Calculated properties

Crystal	Symmetry	Case	Functional	Result	lab value
La$_{6}$Sb$_{3}$As$_{2}$Te	C2/m, monoclinic	-	r²SCAN	lattice constant a 19.79 angstrom; cell parameter along the b axis 4.541 angstrom; lattice constant c 9.107 angstrom	-
Pd2AuAg2In2	C2/m	-	r²SCAN	lattice constant a 9.286 angstrom; cell parameter along the b axis 4.160 angstrom; lattice constant c 6.473 angstrom; D$_{calc}$ 11.43 g/cm3; mean nearest-neighbour distance 2.790 angstrom; cell angle beta (conventional cell) 96.20 degrees	-
CdZnSeTe	I212121	Hg substituting for Zn, 1 in 8	r²SCAN	lattice constant a 6.172 angstrom; cell parameter along the b axis 6.182 angstrom; lattice constant c 12.16 angstrom; average bond length at the dopant site (4 nearest neighbors) 2.740 angstrom; per-atom volume change ΔV/V$_{0}$ 1.521 %	-
AlNiHf	P$\bar{6}$2m, hexagonal	iron substituting for nickel (6-fold site), site fraction 1/9	r²SCAN	lattice constant a 6.817 angstrom; lattice constant c 3.433 angstrom; average bond length at the dopant site (6 nearest neighbors) 2.458 angstrom; per-atom volume change ΔV/V$_{0}$ -0.017 %	-
spinel Sc$_{2}$MgSe$_{4}$	Fd$\bar{3}$m, cubic	-	r²SCAN	lattice constant a 11.18 angstrom; D$_{calc}$ 4.092 g/cm3; mean nearest-neighbour distance 2.606 angstrom; avg. distance from Mg to its 4 NNs 2.563 angstrom	a = 11.118 Å (spinel)
CdCaCs$_{2}$I$_{6}$	-	(10$\bar{1}$0) slab, thickness ≈ 7 Å	GGA-PBEsol	lattice constant a 7.190 angstrom; cell parameter along the b axis 8.256 angstrom; mean nearest-neighbour distance 3.148 angstrom; thickness t measured between outermost atomic centres 4.781 angstrom	-
AlIr$_{3}$V$_{2}$	P4/mmm, tetragonal	-	r²SCAN	lattice constant a 2.801 angstrom; lattice constant c 10.39 angstrom	-
Cd5Se2Te3	Imm2	-	HSE	lattice constant a 4.526 angstrom; cell parameter along the b axis 22.62 angstrom; lattice constant c 6.383 angstrom	-
Zn$_{6}$Ca$_{5}$Sr	Cmmm, orthorhombic	-	r²SCAN	lattice constant a 5.258 angstrom; cell parameter along the b axis 15.77 angstrom; lattice constant c 7.275 angstrom; D$_{calc}$ 3.745 g/cm3; mean nearest-neighbour distance 3.145 angstrom; shortest interatomic distance 3.125 angstrom	-
YScO3	Imma	Hf substituting for Y, 1 in 6	r²SCAN	lattice constant a 5.627 angstrom; cell parameter along the b axis 8.102 angstrom; lattice constant c 5.477 angstrom; average bond length at the dopant site (5 nearest neighbors) 2.094 angstrom; per-atom volume change ΔV/V$_{0}$ -0.183 %	-
La$_{6}$P$_{5}$S	C2/m, monoclinic	-	r²SCAN	lattice constant a 7.396 angstrom; cell parameter along the b axis 12.81 angstrom; lattice constant c 7.398 angstrom	-
In5Ga3Sb8	P1	Si substituting for Ga (site 3 of 3), 1 in 6	r²SCAN	lattice constant a 4.548 angstrom; cell parameter along the b axis 7.839 angstrom; lattice constant c 15.67 angstrom; average bond length at the dopant site (4 nearest neighbors) 2.662 angstrom; per-atom volume change ΔV/V$_{0}$ 0.300 %	-